DFT results

The reaction O-Zr(NMe2)3* → O-ZrH(NMe2)2* + MeN=CH2 (β-hydride elimination; following O-H* + Zr(NMe2)4 → O-Zr(NMe2)3* + HNMe2; the grafted Zr is bonded to two O of the surface) on (-111) surface of monoclinic ZrO2, hydroxylated with 4.5 bridging OH per nm² (1.33 nm² cell) was studied in transition-state theory on HSE06-D3(BJ)//r2SCAN+rVV10 (remark: not checked against measurements; the products lie above the transition state), where its log₁₀[k(100 °C)/s⁻¹] for the barrier-crossing step equals -12.2, its log₁₀[k(200 °C)/s⁻¹] for the barrier-crossing step equals -7.0, its log₁₀[k(300 °C)/s⁻¹] for the barrier-crossing step equals -3.6 and its log₁₀[k(400 °C)/s⁻¹] for the barrier-crossing step equals -1.2.